Computed values

We ran DFT (r2SCAN) on rhombohedral TaYC2 in R-3m and found that its formation energy per atom is -0.70 eV per atom. When a (111)-oriented surface of cubic RuGe2 in Fm-3m (t_film = 13.5 Å) is calculated with DFT-PBEsol, the surface formation energy is 0.78 J/m^2. We ran revPBE on Zn2SiGeP4 in I-4 (remark: doubtful) and found that its effective mass of electrons is 0.49 m₀. We ran DFT-PBEsol on a (001)-oriented surface of rock salt LuS (t_film = 21.2 Å) (remark: doubtful: the k-mesh, or the interpolation on it, may be too coarse) and found that its electronic density of states near the Fermi level (within about 0.2 eV) is 0.377 states/eV per atom. We ran hybrid DFT (HSE06) on Ag substituting for Zn (site 3 of 4) in MgZn7O8 in Amm2 (1 in 14) and found that its calculated widest band gap in the vicinity of the Fermi level is 1.415 eV, its calculated energy of the lowest unoccupied state relative to the highest occupied state is 0.000 eV, its total spin moment ms of the cell is 1 μB and its max. atomic spin moment ms is 0.286 μB. When Sb substituting for Bi in La2BiO2 in I4/mmm (1 in 5) is calculated with DFT (r2SCAN), the substitution energy E_sub is -0.13 eV. We ran MACE-MPA-0 (machine-learned potential) on orthorhombic In3Sb2As in Cmc21 and found that its mixing enthalpy with respect to P63mc InSb and P63mc InAs is 8.305 meV per atom. We ran DFT-PBE on tetragonal ordered Hf0.75Zr0.25SiS in I4mm and found that its average volume per atom is 16.9 Å³/atom.